compound  system  method  remark  highest temperature of the ALD window (scanned from 50 to 400 °C) [°C]
thermal ALD of Rh on Rh(111) from Rh(MeCp)(chd), then NH3  doses: 10 Pa for 2 s then 100 Pa for 10 s, with 5 s purges, chd: 1,3-cyclohexadiene  a mean-field microkinetic model on rev-vdW-DF2 (worse than guessing on published processes)  this model missed its lab check; the model has no sink for the precursor's carbon, so any that stays limits growth; no sign that the precursor is stable; rests on which adsorbates are assumed to crowd each other; the precursor may go on decomposing, so the real window may end far lower; the film may be impure  400